Calculated properties

r2SCAN on r2SCAN+rVV10 geometries gives an Al atom (in AlCl2; bonded to 2 Cl, and to 2 N and Al of the surface) of reacted AlCl3 (split into AlCl2 (on Al and N) and Cl (on Al)) on clean (10-10)-oriented AlN surface (adsorbed at an areal density of 1.08/nm²) (remark: other products may be lower) a Bader charge of Al (ground state) of 2.38 e, a Bader charge of Al (with the core hole, counting its charge) of 2.54 e and an adsorbate's gain of Bader electrons with the core hole (which overstates the charge transfer) of 0.47.